Simulation summary

We ran rev-vdW-DF2 on an ordered monolayer of the alkyne C6H10 (R-C≡CH → RCC* + ½ H2, R = butyl) on pristine Co(0001) (packing density 3.81 molecules/nm², 1 per supercell) (remark: not checked against measurements; uncertain by about 0.2 μB) and found that its change in slab spin moment due to the molecular overlayer (ferromagnetic state) is -1.6 μB per molecule.